Q: What does derived from r²SCAN, and from the RPA on the lowest face (on RPBE's orbitals, with r²SCAN's relaxation) give for VW in Pm-3m?
A: The shear modulus times atomic spacing, normalized by the random-phase approximation (RPA) surface energy is 4.5.

Task: estimate the derived from r²SCAN, and from the RPA on the lowest face (on RPBE's orbitals, with r²SCAN's relaxation) result for B2 ScRu.
Answer: shear modulus times atomic spacing, normalized by the random-phase approximation (RPA) surface energy 6.6